First-principles data

Compound; Symmetry; System; Functional; Remark; WF [eV]
delafossite AgInO2; R-3m; (10-10) face, thickness t = 3.8 Å; WC; -; 5.2
hexagonal TiNbSi; P-62m; (10-10) face, thickness t = 5.9 Å; r2SCAN; -; 3.9
orthorhombic Ni2AgSn; Ama2; (100) face, thickness t = 8.8 Å; LDA; -; 5.0
tetragonal Mg3IrAu2; P4/mmm; (110) face, thickness t = 6.6 Å; r2SCAN; -; 4.2
tetragonal NbPt8; I4/mmm; (001) face, thickness t = 7.8 Å; r²SCAN+SOC; -; 5.3
cubic Ti3Cu2O; P4132; (001) face, thickness t = 10.0 Å; vdW-DF-cx; -; 3.5
V3Ru4Zn; R-3m; (11-20) surface, 8.4 Å film; HSE06; -; 4.8
MgScZr; -; (100) slab, approximately 8 Å thick; r2SCAN; -; 3.2
Ni3In; P63/mmc; (0001) surface, 8.3 Å film; HSE12s; doubtful; 4.5
monoclinic La2Mo2C3; C2/m; (010) face, thickness t = 8.6 Å; vdW-DF-cx; -; 2.4
rhombohedral Ba2Pd6GaAs; R-3m; (10-10) face, thickness t = 7.6 Å; PBEsol; -; 3.4
Ti4CrAlN2; P-6m2; (11-20) surface, 4.4 Å film; r2SCAN; -; 3.5
orthorhombic LaCo2Ga5; Immm; (100) face, thickness t = 6.0 Å; r2SCAN; -; 4.2
tetragonal Ti2FeCoSb2; I-42d; (110) face, thickness t = 6.2 Å; WC; -; 4.0
orthorhombic TiOCl; Pmmn; 2D sheet, number of layers: 1; LDA; -; 5.5
Nb2IrAl3; -; (10-10) slab, around 9 Å in thickness, indices relative to the ordered structure's axes, outermost Al exchanged for Cu; r2SCAN; -; 4.1